Compound	Symmetry	Case	Functional	Remark	E_surf [J/m^2]
Pd5S2	No. 15	(20-1) slab	RPBE	perhaps lowered by a distortion	0.37
Cs2S	I4/mcm	(301) surface	r²SCAN+rVV10	perhaps lowered by a distortion	0.19
Tl2WO4	C2	(111) surface	r²SCAN+rVV10	-	0.33
Cl2GeSi4	No. 164	(10-12) slab	r²SCAN+D4	-	0.82
K2Ca(HF2)4	P4/nnc	(102) surface	r2SCAN	-	0.26
O7Ru2Tl2	No. 227	(110) slab	r2SCAN	-	0.98
Ge2Te6Zn3	No. 156	(0001) slab	r²SCAN+rVV10	-	0.22
ReB2-type tungsten diboride	No. 194	(20-21) slab	r2SCAN	-	3.41
FeNZr3	No. 63	(011) slab	r2SCAN	-	1.90
MnRhPdIn	P21/m	(001) surface	r2SCAN	-	1.27
CaHf4O9	I-4	(312) surface	r2SCAN	-	1.41
Mo2N8Re4V3	No. 31	(011) slab	r2SCAN	-	2.76